Computed values

With RPBE, we obtain for Ag solute atom at the [1-10]-axis Σ3 symmetric tilt CSL boundary on the (112) plane of bcc Mo (1 solute atom per 0.73 nm²) (remark: the same calculation in r2SCAN missed its lab check) a segregation energy from a substitutional site in bulk Mo (negative if bound) (most stable site) of -0.36 eV.